Crystal; Symmetry; Theory; Formation energy [eV/atom]
Sr2YUS6; P21/c; r2SCAN+rVV10; -2.18
AuPt₉V₂; P4/mmm; r²SCAN; -0.37
B₂Eu₃F₃O₆; C2/c; r²SCAN; -3.27
Br₄Cs₂I₂Tc; I4/mmm; r2SCAN+rVV10; -1.24